{"formula": "Ba2CrCl6", "sg": "P21/c", "xc": "r²SCAN+U+rVV10", "electron mass 10° off the c-axis [m_0]": 14, "electron effective mass along b [m_0]": 24, "effective mass of electrons at an angle of 10° to the normal of the (100) plane [m_0]": 42}
{"formula": "Ac2MgTiS6", "sg": "C2/m", "xc": "r2SCAN", "⟨V_Bader⟩(Mg) [Å³]": 5.4, "⟨V_Bader⟩(Ac) [Å³]": 24.8, "⟨V_Bader⟩(Ti) [Å³]": 8.7, "⟨V_Bader⟩(S) [Å³]": 27.1}
{"formula": "Y2IrCu", "sg": "P4/mmm", "xc": "r2SCAN", "4d orbital population per Y atom (occupied states)": 2.2, "occupied Y 4d band center relative to the Fermi level [eV]": -2.49, "5d orbital population per Ir atom (occupied states)": 8.1, "occupied Ir 5d band center relative to the Fermi level [eV]": -2.54, "3d orbital population per Cu atom (occupied states)": 9.7, "occupied Cu 3d band center relative to the Fermi level [eV]": -3.26}
{"formula": "Mg2AuBi", "sg": "P4/mmm", "xc": "r2SCAN", "DOS(E_F) (with SOC) [per eV per atom]": 0.34}